Simulation summary

* tetragonal Ni4SbSn (P4mm): HSE06 volume 14 Å³/atom
* trigonal AgAuCu3In (P-3m1), P-3m1 configuration, 0% heteroatomic pairs: PBEsol volume 15 Å³/atom
* monoclinic Cd2K2SSeTe (Cm), -1.5% (001) biaxial strain: vdW-DF2 computed smallest direct gap 1.237 eV
* rhombohedral C (carbon) (R-3m), under +3.6% shear between [1-100] and [11-20]: r²SCAN+rVV10 mean distance to the nearest neighbour 1.402 Å, shortest distance from C to its first shell of neighbours 1.402 Å, longest distance from C to its first shell of neighbours 1.434 Å
* Rb3ClBr2 (P-3m1), on the lattice of Cs3ClBr2: SOGGA11-X computed band gap 6.3 eV
* Rb4AuI2Cl (P-1): PET-OMat-S (machine-learned potential) energy of formation -1.4 eV/atom
* tetragonal CCo2MgRh (P4/mmm): rSCAN net moment 0.4 μB/atom
* AgAlSeSO8 (C2/m), C2/m order with 100% unlike pairs: HSE06 energy relative to the Cm order -2.620 meV/atom